According to SG4, Ba substituting for Sr in SrMgInAl2 (Imm2) (1 in 9) (remark: doubtful: it includes the strain energy of another functional's geometry) has a substitutional energy of -0.09 eV.
At the HSE06+D3(BJ) level, Nb(Ta) (site 3 of 4) in monoclinic MoSe10Ta4 (Cm) (1 of 12 replaced) shows a substitutional energy of -0.11 eV.
According to r2SCAN, Si substituting for Ge in Fe2Co5Ge (Pbam) (1 in 4) has a substitutional energy of -0.88 eV.
At the SCAN+rVV10 level, Au substituting for Pd (site 1 of 4) in NbPd9Ag2 (P4/mmm) (1 in 18) (remark: doubtful: it includes the strain energy of another functional's geometry) shows a substitutional energy of 0.22 eV.
According to PET-OMAD-S+D3(BJ) (machine-learned potential), Si(P) (site 2 of 4) in monoclinic AsGa4NP2 (Cm) (1 of 12 replaced) has a substitutional energy of 1.56 eV.
At the r2SCAN+D3(BJ)-ATM+SOC level, Cl substituting for S in a sheet of YSI (1 in 12) (remark: doubtful: it includes the strain energy of another functional's geometry) shows a substitutional energy of 1.08 eV.
According to PET-OMat-S (machine-learned potential), Si(Al) in hexagonal Ag3Al2La (P6/mmm) (1 of 12 replaced) has a substitutional energy of 0.38 eV.
According to r2SCAN+rVV10, Br(Se) (site 2 of 3) in triclinic Pt5Se6Te4 (P-1) (1 of 12 replaced) (remark: doubtful: it includes the strain energy of another functional's geometry) has a substitutional energy of 0.38 eV.
According to MACE-MPA-0 (machine-learned potential), Er substituting for In in InGa5P3As3 (P3m1) (1 in 4) has a substitutional energy of -0.95 eV.
According to r2SCAN+SOC, Zn(Si) (8-fold site) in tetragonal CaNi4Si6 (I-42m) (1 of 18 replaced) (remark: doubtful: it includes the strain energy of another functional's geometry) has a substitutional energy of -0.37 eV.
According to r2SCAN, Zn substituting for Ti in TiAl2 (I41/amd) (1 in 8) has a substitutional energy of 1.82 eV.
According to rSCAN, Sb(S) (4-fold site) in monoclinic Ba2Cu3S6V (C2/c) (1 of 12 replaced) (remark: doubtful: it includes the strain energy of another functional's geometry) has a substitutional energy of 2.42 eV.
At the HSE06 level, Br(Po) in monoclinic MgO6PoSr2 (C2/m) (1 of 4 replaced) (remark: doubtful: the cell isn't fully relaxed) shows a substitutional energy of 5.46 eV.
At the r2SCAN level, Mo(Zr) (3-fold site) in 312 MAX phase C2SnZr3 (1 of 18 replaced) (remark: doubtful) shows a substitutional energy of 2.21 eV.
According to HSE06, Cd(Al) in monoclinic AlC4Zr6 (P2_1/m) (1 of 4 replaced) has a substitutional energy of 1.11 eV.
According to r2SCAN+SOC, K(Ba) in tetragonal BaCaNi2Si2 (P4mm) (1 of 4 replaced) has a substitutional energy of 1.18 eV.
At the TM level, Zn substituting for B (next to 2 N) in B5N2P2As (I-4m2) (1 in 25) (remark: doubtful: it includes the strain energy of another functional's geometry) shows a substitutional energy of 0.38 eV.
At the TPSS level, Au(Sn) in cotunnite-type tin(II) chloride (Pnma) (1 of 8 replaced) (remark: doubtful: it includes the strain energy of another functional's geometry) shows a substitutional energy of 3.24 eV.
At the r2SCAN level, Sb(Ni) in monoclinic Mn3Ni2O8 (C2/m) (1 of 8 replaced) (remark: doubtful) shows a substitutional energy of 1.96 eV.
At the r2SCAN+D3(BJ)-ATM level, F(O) (6-fold site) in orthorhombic BiO5RbSr2 (Immm) (1 of 20 replaced) (remark: doubtful: it includes the strain energy of another functional's geometry) shows a substitutional energy of -0.60 eV.
At the MACE-MPA-0 (machine-learned potential) level, Li substituting for Ag in WPt6Ag (P4/mmm) (1 in 4) shows a substitutional energy of -1.47 eV.
At the r2SCAN level, Cl(F) (site 1 of 6) in orthorhombic Ag2F7MgSc (Imm2) (1 of 28 replaced) shows a substitutional energy of 2.06 eV.
According to r2SCAN, S(Se) in orthorhombic NiSeO4 (nickel selenate) (Cmcm) (1 of 6 replaced) has a substitutional energy of -3.18 eV.
At the r2SCAN level, Sb(Te) (site 4 of 7) in monoclinic Cd2Hg4Te7Zn (Cm) (1 of 21 replaced) shows a substitutional energy of 1.62 eV.
According to rVV10, Be(Si) in β-molybdenum disilicide (P6_222) (1 of 18 replaced) (remark: doubtful: it includes the strain energy of another functional's geometry) has a substitutional energy of -0.27 eV.
According to HSE06, substitutional vanadium on the Te site in monoclinic TeO2 (tellurium dioxide) (C2/c) (1 of 8 replaced) (remark: doubtful: it includes the strain energy of another functional's geometry) has a substitutional energy of -3.68 eV.
At the PET-OMat-S (machine-learned potential) level, As(Se) (site 6 of 6) in trigonal Mo2Se6Ti (P3m1) (1 of 24 replaced) (remark: doubtful: it includes the strain energy of another functional's geometry) shows a substitutional energy of 1.21 eV.
At the r2SCAN+rVV10 level, Hg(Cd) (next to 3 S and 1 Se) in trigonal Cd3Mg3S2Se4 (P3m1) (1 of 12 replaced) shows a substitutional energy of 1.16 eV.
At the r2SCAN+SOC level, Lu(Ca) in triclinic Al2Ba2CaP4 (P-1) (1 of 4 replaced) shows a substitutional energy of -0.08 eV.
According to r2SCAN, Ag(Mg) in cubic CMgTi3 (Pm-3m) (1 of 7 replaced) has a substitutional energy of -0.20 eV.
According to r2SCAN, In substituting for Ge (site 2 of 2) in Sn2Ge4Te7 (R-3m) (1 in 16) (remark: doubtful: it includes the strain energy of another functional's geometry) has a substitutional energy of -0.79 eV.
According to HSE06, Pb(In) (site 2 of 2) in orthorhombic CdIn2Se4 (cadmium indium selenide) (Fmm2) (1 of 8 replaced) (remark: doubtful: it includes the strain energy of another functional's geometry) has a substitutional energy of 1.60 eV.